First-principles data

When the (11-20) facet of magnesium zinc sulfide Mg2ZnS3 [P-3m1, #164] (3.6 Å film) is calculated with PBEsol, the average nearest-neighbour interatomic distance is 2.308 angstrom, the height difference between the highest and lowest nuclei in the film is 2.160 angstrom and the minimum nearest-neighbour distance is 2.227 angstrom.
We ran PBEsol on a hafnium titanate(010) slab [Pc, #7] (15.8 Å film) and found that its average nearest-neighbour interatomic distance is 1.901 angstrom, its height difference between the highest and lowest nuclei in the film is 14.72 angstrom and its minimum nearest-neighbour distance is 1.824 angstrom.